DFT results

We ran RPBE//rev-vdW-DF2 on the reaction Ti(N(CH3)2)4(g) + 2 SiH2I2(g) → TiSi2(s) + 4 CH3NCH2(g) + 2 H2(g) + 4 HI(g) (remark: this method missed its lab check, putting depositions too far uphill) and found that its electronic reaction energy is 6.43 eV, its reaction free energy with each gas at 1 bar (200 °C) is 1.15 eV, its reaction free energy with each gas at 1 bar (300 °C) is 0.22 eV and its reaction free energy with each gas at 1 bar (400 °C) is -0.71 eV.
When missing oxygen atom in amorphous In-Zn oxide with an In-to-Zn atomic ratio of 1:3 (average over 3 sites, each O site surrounded by 2 In + 1 Zn) is calculated with HSE06 (remark: a learned potential made the glass; probably too shallow; leaves out levels buried in the valence band; some of its traps are shallow in r2SCAN, and may ionise in a larger cell), the filled Kohn-Sham defect level relative to the conduction band minimum (charge 0) is -0.69 eV.
We ran r2SCAN on HSE06 geometries on In_Si-Si_i in Si (charge 0, spin 1/2, about Cs symmetry, nucleus: In with 5 Si at 2.44 to 2.79 Å, part of the defect, 2.52 Å from the atom with the most spin) (remark: probably depends on the cell's size) and found that its net spin on the atom (in its Voronoi cell) is 0.030 electrons.
We ran transition-state theory on r2SCAN+rVV10 on trichloro(cyclopentadienyl)hafnium adsorbed on amorphous Si3N4 surface with 4.3 NH2 nm⁻² and 4.3 NH nm⁻² (1.16 nm² of surface per supercell) (remark: not checked against measurements; one patch of a glass that a learned potential made; the slab has a lower form) and found that its Arrhenius activation energy of molecular desorption (250 °C) is 1.35 eV, its log10 of the prefactor of molecular desorption in s⁻¹ (250 °C) is 19.7, its log10 of the rate constant of molecular desorption in s⁻¹ (150 °C) is 3.7, its log10 of the rate constant of molecular desorption in s⁻¹ (250 °C) is 6.7, its log10 of the rate constant of molecular desorption in s⁻¹ (350 °C) is 8.8 and its log10 of the rate constant of molecular desorption in s⁻¹ (450 °C) is 10.3.
When a surface Ru atom (bonded to 6 Al and 4 Ru, and to Cl of the adsorbate; level with the adsorbate-free surface's top heavy atom; one of 4 alike) beside intact adsorbed TiCl4 on bare, unpassivated (110) RuAl (adsorbed at a surface density of 1.00 × 10¹⁴ per cm²) is calculated with r2SCAN on r2SCAN+rVV10 geometries (remark: partly dissociated, with a bond stretched by over 18%; at best metastable, as a reacted form is lower), the Bader charge of Ru (ground state) is -1.50 e, the Bader charge of Ru (with the core hole, counting its charge) is -1.38 e and the range of the initial-state Ru 3d5/2 shifts over the like atoms (highest less lowest) is 0.10 eV.
We ran HSE06 on an Al atom (bonded to 6 O at 1.86 to 2.06 Å; 5.2 Å into the amorphous Al2O3 from the interface) in a stack of Al2O3 on Ga-terminated GaSb(001) (remark: one small model of the interface) and found that its intrinsic-atomic-orbital (IAO) charge of Al (ground state) is 1.29 e.
We ran rev-vdW-DF2 on the band of the O-H stretch of OH bonded to Ge (4 modes per cell) at the reacting site before the step O-H* + SiMe3(NMe2) → O-SiMe3* + HNMe2 on OH/H-terminated Ge(100)-(2×1) (one of each per dimer, all OH on the same side of the dimer row) (computational cell 1.3 nm² in area) and found that its mean length of the stretching bonds is 0.976 Å.
When N2* → 2 N* on F-precovered Ir(211) (11.0 F/nm²) (slab area 1.09 × 10⁻¹⁴ cm² per cell) is calculated with harmonic transition-state theory on r2SCAN+rVV10//rev-vdW-DF2 (remark: the same calculation in rev-vdW-DF2 missed its lab check on clean surfaces' barriers; the barrier may be too high, as the path starts above the reactants' lowest state; the layer rearranges into a higher form than its reference, and a lower one may exist), the log10 of the reaction probability per collision from the gas (300 °C, if the layer doesn't block it) is -18.4.
We ran r²SCAN on O migration by the interstitial mechanism in TiAl (P4/mmm) (at the highest saddle for diffusion in three dimensions, O next to 2 Al and 2 Ti) (remark: run without spin, though r2SCAN would give the crystal moments) and found that its shortest O-Al distance is 1.75 Å, its shortest O-Ti distance is 1.95 Å, its distance of O from the nearest ideal Al site is 1.42 Å and its length of O's hop is 1.67 Å.
We ran RPBE on rescaled r2SCAN geometries on an unsupported (112) film with a thickness of 0.43 nm, made of TaP (I4_1md) (thickness: 4 atomic layers, surfaces: nonequivalent, top termination: Ta, temperature: 300 K, current direction: [1-10]) (remark: not checked against measurements; very sensitive to the Fermi level) and found that its ballistic conductance per width is 0.286 G₀/nm, its ballistic conductance per cross-sectional area is 0.0505 ×10¹⁵ S/m², its ratio to the bulk's ballistic conductance per area is 0.947 and its ratio to the bulk's conductivity (at the same constant relaxation time) is 0.414.
We ran ωB97M-V with measured sublimation enthalpies and rev-vdW-DF2's formation energy of the solid on the reaction Ni(iPr-amd)2(g) + 3/2 SiH3Cl(g) → NiSi(s) + 2 CH3CH(CH3)NC(CH3)NC(CH3)CH3(g) + 1/2 SiHCl3(g) + 3 H2(g) (iPr-amd: N,N'-diisopropylacetamidinate) (remark: this method missed its lab check) and found that its reaction enthalpy at 298 K is -0.66 eV.
We ran r2SCAN+rVV10 on Si in place of Hf paired with a vacancy of O at the 180° domain wall on (010) in polar orthorhombic (Pca21) HfO2 (with the tetragonal pattern reversed and the polar layers in register, which is locally Pbca, charge 0, defect at (0, 0, 0) and (0.25, -0.25, -0.25) of the non-polar parent's cell, 3-fold O site, one defect per 53 Å² of wall, wall moving with oxygen crossing the cation plane) (remark: not checked against measurements) and found that its barrier for the same area of wall without the defect is 0.826 eV.
When the point defect Sr_Ge in ordered Ge0.25Si0.75 (P-4m2) (ordered alloy, chemical potentials referenced to the elemental phases) is calculated with r2SCAN with HSE06 band edges (remark: not converged with the cell's size; not checked against measurements), the formation energy with Fermi level in mid gap is 3.20 eV and the most stable charge with Fermi level in mid gap is 0.00 e.
We ran r2SCAN ΔSCF on a Ga atom (neighbours O at 1.84, 1.85 and 1.88 Å; H at 1.56 Å; nearest metal Ga at 3.09 Å; 1.56 Å from the defect) at an O vacancy holding one H (charge -1; as H on metal; the missing O was bonded to 1 In, 1 Ga and 1 Zn; nearest metals Ga at 1.7 Å, In at 2.1 Å, Zn at 2.5 Å, Ga at 2.9 Å and Ga at 3.1 Å) in amorphous In-Ga-Zn oxide (In:Ga:Zn = 1:2:1) (remark: not checked against measurements; a learned potential made the glass; it may ionize in a larger cell; metals trap two of the electrons, and in HSE06 such forms are almost never as stable as charge +1; without the cell's charged background, about 0.2 eV higher per unit of positive charge) and found that its core-level Ga 2p binding-energy shift (relative to its element's mean in the defect-free film) is -0.31 eV.
We ran HSE06 on r2SCAN geometries on an O atom (bonded to 1 In, 1 Ga and 1 Zn at 1.83 to 2.14 Å) in amorphous InGaZnO4 with a low mass density of 5.24 g cm⁻³ (melt-quench model no. 3, without defects) (remark: such values missed their lab check; a learned potential made the glass) and found that its quadrupole coupling C_Q of ¹⁷O is 4.88 MHz.
When the reactant complex of the gas-phase abstraction Ru(PhEt)(chd) + CH3 → Ru(cyclo[C(CHCH3)CHCHCHCHCH])(chd) + CH4 (doublet; PhEt: ethylbenzene, chd: 1,3-cyclohexadiene) is calculated with PBE0-D3(BJ)//ωB97X-D3(BJ) (remark: not checked against measurements), the enthalpy at 298 K relative to the separated reactants is -2.9 kJ/mol.
We ran harmonic transition-state theory on r2SCAN+rVV10//rev-vdW-DF2 on the reaction Cu(acac)2* → Cu(acac)* + acac* on Al-terminated θ-CuAl2(001) precovered with 10.9 O per nm² (1.83 nm² cell, acac: acetylacetonate) (remark: the same calculation in rev-vdW-DF2 missed its lab check on clean surfaces' barriers; the surface itself rearranges; a bond is so stretched that an adsorbate may be little more than its pieces; the layer rearranges into a higher form than its reference, and a lower one may exist; an adsorbed state may be short-lived; the layer has a lower arrangement that the search missed; counts from the reactant's rearranged layer; the top may be too high, as its layer is in a higher form than the reactant's; only an estimate, as no saddle converged; further bonds break past the saddle) and found that its log10 of the backward rate constant in s⁻¹ (300 °C, per site at unit coverages) is -2.9.
We ran binary-encounter-Bethe (BEB) theory on Hartree-Fock orbitals with an ωB97M-V threshold on gaseous Sn(iPr)(NMe2)3 (name: tris(dimethylamido)(isopropyl)tin) (remark: not checked against measurements) and found that its total electron-impact ionization cross section at 50 eV is 33.4 Å², its total electron-impact ionization cross section at 70 eV is 35.5 Å², its total electron-impact ionization cross section at 100 eV is 34.5 Å², its total electron-impact ionization cross section at 200 eV is 27.2 Å², its total electron-impact ionization cross section at 500 eV is 15.9 Å² and its total electron-impact ionization cross section at 1000 eV is 9.61 Å².
When polar Pca2₁ Hf0.5Zr0.5O2 containing Sc on 6.25% of cation sites together with compensating O-site vacancies on 1.56% of O sites (film orientation (001), +3% biaxial strain, Hf15Zr15Sc2O63 simulation cell, one quasi-random structure) is calculated with LDA (remark: not checked against measurements), the mean static permittivity (at fixed strain) is 25.9, the static permittivity normal to the film (at fixed strain) is 26.0, the mean optical permittivity is 5.28, the static permittivity along the long axis a (at fixed strain) is 22.0, the static permittivity along b (at fixed strain) is 29.6 and the static permittivity along the polar axis c (at fixed strain) is 26.0.
We ran HSE06 on O_N-O_N in cubic BN (lowest-energy configuration for each charge state) (remark: the pair may not be bound; not checked against measurements) and found that its transition level above valence band (+2/0) is 4.06 eV, its pressure coefficient of the transition level's height above the valence band (+2/0) is 8 meV/GPa and its pressure coefficient of the transition level's depth below the conduction band (+2/0) is -5 meV/GPa.
We ran PBEsol on off-center substitutional F at the Ru site in Ru (P6_3/mmc) (remark: not checked against measurements) and found that its formation energy relative to that of F's most stable site is 0.00 eV.
When S_As at the (111) CTB in BAs (F-43m) (twinned by rotation, not reflection, net charge +1) is calculated with r2SCAN (VASP) (remark: not checked against measurements; uncertain by about 0.005 eV from the potential step across the fault), the segregation energy (on the site nearest the fault plane, negative if bound, from the side of the polar fault on which the guest's energy is lower) is 0.049 eV and the segregation energy (on the lowest site near the fault, negative if bound, from the side of the polar fault on which the guest's energy is lower) is -0.002 eV.
We ran LAK on r2SCAN geometries on an O atom (bonded to 4 Zn at 1.92 to 2.03 Å) in amorphous In-Zn oxide (In:Zn = 1:2) (defect-free, quenched sample 1) (remark: such values missed their lab check; a learned potential made the glass) and found that its quadrupole coupling C_Q of ¹⁷O is -1.08 MHz.
We ran r2SCAN with a full core hole on an O atom (neighbours Ga at 1.82 Å (which has 4 O), Zn at 1.90 Å (4 O), Ga at 2.06 Å (5 O)) in amorphous indium gallium zinc oxide with an atomic ratio of In:Ga:Zn = 1:3:6 (defect-free, melt-quenched sample 3, broadened by 1 eV, energy scale aligned to the experimental peak of ZnO) (remark: such values missed their lab check; a learned potential made the glass) and found that its onset of the O K-edge absorption (where the cross-section reaches 0.25 Mb) is 531.93 eV, its centroid of the O K-edge absorption (over 528 to 548 eV) is 538.77 eV, its peak energy of the O K-edge absorption (1st of 4 peaks) is 533.8 eV, its peak energy of the O K-edge absorption (2nd of 4 peaks) is 537.5 eV, its peak energy of the O K-edge absorption (3rd of 4 peaks) is 539.6 eV and its peak energy of the O K-edge absorption (4th of 4 peaks) is 545.1 eV.